Computed values

Compound, Space group, System, Method, "Distance from the Sb atom to its nearest neighbour, S (charge 0) [Å]", Displacement of the Sb atom from the lattice site (charge 0) [Å], "Distance from the Sb atom to its nearest neighbour, S (charge -1) [Å]", Displacement of the Sb atom from the lattice site (charge -1) [Å]
Zn4SeS3, P-43m, "Sb on Zn's site, an ordered alloy", HSE06, 2.58, 0.67, 2.64, 0.77